DFT results

bare Ru(0001) surface relative to amorphous SiO2 with 4.1 OH nm⁻², initial uptake of tricarbonyl(trimethylenemethane)ruthenium after the inhibitor iodoethane (100 Pa; a layer with a one-molecule gap in each cell wherever it stays), P_prec = 10 Pa by transition-state theory on r²SCAN+rVV10 (no better than guessing on published processes) (remark: this method missed its lab check on sticking probabilities; first steps on ideal surfaces, not a film's selectivity; one patch of a glass that a learned potential made; the limits are for a further step that takes 1 s or no time; the reference surface relaxed to a lower form; the slab has a lower form; this approach missed its lab check on selectivity; uptake on Ru(0001) may be too high) -> minimum log10 ratio of the uptake rate on Ru(0001) to that on SiO2 at 250 °C 7.3, minimum log10 ratio of the uptake rate on Ru(0001) to that on SiO2 at 350 °C 7.0, upper limit of log10 of the uptake rate on Ru(0001) over that on SiO2 at 250 °C 8.8, upper limit of log10 of the uptake rate on Ru(0001) over that on SiO2 at 350 °C 10.3